Compound; Case; Theory; Remark; Result
SiO2 glass of ordinary density modelled by the bond-switching method; one CO molecule, at one cell's lowest site, centred 3.03 Å from the nearest atom of the undisturbed glass, closest contact O to O 2.96 Å, at rest; r2SCAN+rVV10; the glass is a bond-switching model; "molecular Bader charge -0.01 e; separation of the bonded atoms in the molecule 1.137 Å; maximum displacement magnitude among the glass matrix atoms 0.14 Å; strain energy of the glass network 0.02 eV"
monoclinic Ga2O3; substitutional W impurity at the Ga site, on the Ga site with 6 O neighbours at a mean 2.00 Å, net spin 2 μB at charge +1 and 3 μB at charge 0; hybrid DFT (HSE06); such values missed their lab check; "reorganization energy in charge state +1, from the optimized geometry of charge state 0 0.99 eV; S_HR in charge state +1, from the geometry of charge state 0 17; effective vibrational energy ħΩ of the charge +1 state along the +1/0 configuration coordinate 52 meV; effective vibrational energy ħΩ of the charge 0 state along the +1/0 configuration coordinate 49 meV"